r2SCAN meta-GGA run on oxygen interstitial defect in amorphous In-Ga-Zn oxide of metal composition In:Ga:Zn = 3:1:1, charge -1, with O bonded to Ga at 1.96 Å, Zn at 2.01 Å, In at 2.34 Å, In at 2.36 Å (remark: a learned potential made the glass) finished: net Bader charge of that oxygen atom = -1.01 e
LAK on r²SCAN geometries run on InGaZnO4 (space group R3m) doped with 3.1×10²¹ cm⁻³ Zr on 25% of the Zn sites, layered Ga/Zn ordering, periodically repeated neutral impurities, r2SCAN lattice of the pure host crystal, spin-orbit coupling not included (remark: the same calculation in HSE06 missed its lab check) finished: optical band gap widening of the undoped host with the same number of electrons in the rigid-band model = 2.670 eV, rigid-band electron optical effective mass of the undoped host at equal carrier density = 0.780 m_0, rigid-band unscreened plasma energy of the pristine host at equal electron density = 3.29 eV
DFT (PBEsol) run on rutile TiO2 with 1 Ge for Ti in 8 formula units, (001) film at 0% biaxial strain, space group C2/m, the ideal rutile cell's axes a ≤ b (remark: the same calculation in PBEsol on the r2SCAN+rVV10 structure missed its lab check) finished: high-frequency dielectric constant along a = 6.76, ion-clamped dielectric constant along b = 6.76, cc component of the high-frequency dielectric tensor ε∞ = 8.14
RPBE + transition-state theory with r²SCAN vibrations run on LuSi [Cmcm, No. 63], Si_Lu-V_Lu pair (remark: the same calculation in r2SCAN missed its lab check on diffusion in compounds; its lowest form is 2 × Lu vacancy plus Si interstitial; a lower path may exist) finished: log10 of the defect diffusion coefficient along the a axis in cm²/s at 300 °C = -15.7
ωB97X-D3(BJ) run on gaseous Al(O2CH)2⁻, singlet, rearranged, anion of: bis(formato)aluminium finished: minimum interatomic separation between Al and O = 1.843 angstrom
transition-state theory on HSE06-D3(BJ)//r²SCAN+rVV10 run on amorphous WO3 with 4.1 OH per nm² (a model of tungsten's native oxide), carrying the product of O-H* + Ru(EtCp)2 → O-Ru(EtCp)* + EtCpH, reaction Ru(EtCp)* + H2 → RuH(EtCp)* + H* (with that H on an atom that held the fragment), 1.46 nm² cell, gas at 10 Pa (remark: not checked against measurements; its electronic state is in doubt; may be too low, as electrons probably enter the slab's coarsely sampled conduction band; one patch of a glass that a learned potential made; the product can fall back, so it assumes a further step that takes 1 s) finished: base-10 logarithm of the per-site net rate in s⁻¹ at 150 °C, assuming no competing reactions = -15.3, base-10 logarithm of the per-site net rate in s⁻¹ at 250 °C, assuming no competing reactions = -14.4, base-10 logarithm of the per-site net rate in s⁻¹ at 350 °C, assuming no competing reactions = -13.8, base-10 logarithm of the per-site net rate in s⁻¹ at 450 °C, assuming no competing reactions = -13.3
B2GP-PLYP-D3(BJ)//ωB97X-D3(BJ) run on gaseous SiOCl2, name: dichlorooxosilicon finished: vertical IE = 11.31 eV, adiabatic ionization potential = 10.71 eV
ωB97M-V//ωB97X-D3(BJ) run on dissociative electron attachment to gas-phase Mg(CF3)Cl producing MgCl⁻ and CF3 (remark: not checked against measurements) finished: 0 K thermochemical limit for the reaction = 1.29 eV
detailed balance with unit sticking on optB88-vdW//rev-vdW-DF2 run on Zn(C2H5)(acac) adsorbed on Ir(111), acac: acetylacetonate (remark: the same calculation in rev-vdW-DF2 missed its lab check on binding energies) finished: log₁₀ of the desorption rate coefficient in s⁻¹ at 200 °C = -5.9, log₁₀ of the desorption rate coefficient in s⁻¹ at 300 °C = -1.3, log₁₀ of the desorption rate coefficient in s⁻¹ at 400 °C = 2.0
B2GP-PLYP-D3(BJ)//ωB97X-D3(BJ) run on dissociative ionization of gaseous NbF5(PH3) by electron impact to give NbF5 + PH3⁺ + 2 e⁻ (remark: not checked against measurements) finished: 0 K thermochemical limit for the reaction = 10.26 eV
r²SCAN on r²SCAN+rVV10 geometries run on clean (111) surface of rhodium, Cl atom (in ClSi; bonded to Si) of reacted SiH3Cl (split into ClSi (on Rh) and 3 × H (on Rh)), 1.01 nm⁻² coverage (remark: other products may be lower) finished: initial-state Bader charge of Cl (no core hole) = -0.74 e, final-state partial charge on Cl from Bader analysis, including the charge of the core hole = -0.07 e, number of electrons gained by the adsorbate on core-hole formation from Bader analysis, which overestimates the charge transfer = 0.86
B2GP-PLYP-D3(BJ)//ωB97X-D3(BJ) run on gaseous (CH2SiH2)3, name: 1,3,5-trisilacyclohexane finished: vertical IE = 10.31 eV, adiabatic ionization potential = 9.35 eV
RPBE on rescaled r²SCAN geometries run on Mo3Si [Pm-3n, No. 223], H interstitial defect (H_i), H2 partial pressure of 1 bar, provided no compound precipitates (remark: not checked against measurements) finished: common logarithm of the equilibrium H-to-host atom ratio in solid solution at 100 °C = -19.5, common logarithm of the equilibrium H-to-host atom ratio in solid solution at 400 °C = -12.2, common logarithm of the equilibrium H-to-host atom ratio in solid solution at 800 °C = -8.8
r²SCAN+rVV10 run on Hf(OtBu)4 adsorbed on Ru(0001), with a quarter layer of O in hcp hollows (2×2), 0.57 intact molecules per nm² (remark: not checked against measurements; a bond of the surface opens) finished: adsorption energy, defined as E(adsorbate/surface) − E(surface) − E(free adsorbate) = -1.95 eV
r²SCAN+SOC run on La3Sn7 [Cmmm, No. 65], at the r2SCAN equilibrium geometry, lattice constants ordered a < c < b finished: G/A (ballistic) across (001) = 0.281 ×10¹⁵ S/m², G/A (ballistic) across (100) = 0.321 ×10¹⁵ S/m², G/A (ballistic) across (010) = 0.227 ×10¹⁵ S/m², G/A (ballistic) across (110) = 0.319 ×10¹⁵ S/m², G/A (ballistic) across (101) = 0.290 ×10¹⁵ S/m², G/A (ballistic) across (011) = 0.282 ×10¹⁵ S/m²
optB88-vdW//rev-vdW-DF2 run on Co(CH2CHCH2)(CO)3 on Al/Co-terminated CoAl(110) (remark: the same calculation in rev-vdW-DF2 missed its lab check) finished: energy of adsorption (negative = exothermic) = -0.54 eV, E_f (vs. Co(s), CH4(g), H2O(g), H2(g)) = 8.20 eV
PBEsol on r²SCAN geometries run on orthorhombic Hf0.5Zr0.5O2 capacitor with W(001) electrodes, model's only Hf atom bonded to four O and two W in the orthorhombic Hf0.5Zr0.5O2 in a stack (remark: atoms' shifts narrowly missed their lab check; one small model of the interface; the shift's zero is unsure by a few tenths of an eV; the frozen core made Hf's shifts 21% too large in test molecules) finished: initial-state Hf 4f binding-energy shift (relative to the mean line 3 to 5.5 Å from the metal in the orthorhombic Hf0.5Zr0.5O2) = -0.49 eV
PBE0-D3(BJ) run on gas-phase reaction LaCl3 + H2O → LaCl2(OH) + HCl (remark: not checked against measurements) finished: 298 K reaction enthalpy = 44.8 kJ/mol, ΔS(298 K, 1 bar) for the reaction = 7 J/(mol K)
r²SCAN+rVV10 run on Co single atom + 21.8° 5/7 tilt GB (B-B bonds) in free-standing h-BN monolayer, adsorption site on approach from below finished: Bader charge of Co = 0.21 e, Hirshfeld atomic spin moment, Co = 2.80 μ_B, N↑ − N↓ = 3 μ_B, distance of closest approach between Co and B atoms = 2.27 angstrom, distance of closest approach between Co and N atoms = 2.30 angstrom
optB88-vdW//rev-vdW-DF2 run on reaction cyclo[C(CCH)CCHCHCH]* → cyclo[C(C)CCHCHCH]* + CH* on Al/Ni-terminated NiAl(110) (remark: not checked against measurements) finished: ΔE_rxn (species adsorbed separately) = 0.66 eV
r²SCAN+rVV10 run on wurtzite AlN with In on 12.5% of the cation sites and La on 12.5% of the cation sites, stress-free, one quasi-random Al36In6La6N48 cell, single domain (remark: not checked against measurements) finished: e33 = 1.55 C/m2, e31 = -0.62 C/m2, e15 = -0.53 C/m2, thin-film piezoelectric stress constant e31,f (clamped) = -1.19 C/m2
r2SCAN meta-GGA run on GaN [P63mc, No. 186], Ga-site Ca at the (11-20) prism-plane stacking fault, 1/2[1-101] translation, in the -1 charge state (remark: not checked against measurements) finished: E_seg at the site nearest the fault plane, negative for binding = -0.488 eV
LAK + Boltzmann transport run on CsCl-type ScAl(110) with 16.3 O atoms per nm², deposited at random and annealed, mean of 2 samples, 128 Å² surface cell (remark: the same calculation in r2SCAN missed its lab check on pure metals; the bare face reconstructs in this cell) finished: surface diffuseness 1 − p (0 = fully specular) = 0.440, direction-averaged (ρ − ρ_bulk)·d per surface of a thick film = 16.91 μΩ cm nm, Δρ·d per surface, thick-film limit, I ∥ [001] = 16.53 μΩ cm nm, Δρ·d per surface, thick-film limit, I ∥ [1-10] = 17.28 μΩ cm nm
DFT (PBEsol) run on isolated Cu adatom at the A-type step (square microfacet) of Pt(111) finished: d(Pt)_min at the bottom of the step = 2.49 angstrom, Bader atomic charge at the step foot = 0.35 e, unsigned Hirshfeld atomic spin moment at the foot of the step = 0.00 μ_B